{"formula": "amorphous In-Ga-Zn oxide (In:Ga:Zn = 4:2:3)", "case": "Zn atom (bonded to 4 O; to 5 O without the defect; 2.50 Å from the defect) at an O vacancy holding one H (charge -1; as H on metal; the missing O was bonded to 1 In, 1 Ga and 1 Zn; nearest metals Ga at 1.8 Å, Zn at 2.5 Å, In at 2.6 Å, Zn at 3.0 Å and In at 3.5 Å)", "xc": "r2SCAN", "remark": "such values missed their lab check; a learned potential made the glass; it may ionize in a larger cell; metals trap two of the electrons, and in HSE06 such forms are almost never as stable as charge +1", "C_Q (e²qQ/h) of ⁶⁷Zn [MHz]": 48.0, "asymmetry parameter of the nuclear quadrupole interaction": 0.21}